{"formula": "CO adsorbed on Mo(110) precovered with 10.7 N per nm²", "case": "1.12 nm² cell", "xc": "rev-vdW-DF2", "remark": "this method missed its lab check on clean surfaces; the layer has a lower arrangement that the search missed", "adsorption energy (negative if bound) [eV]": -1.04, "change in adsorption energy from the clean surface (positive if weaker) [eV]": 0.94}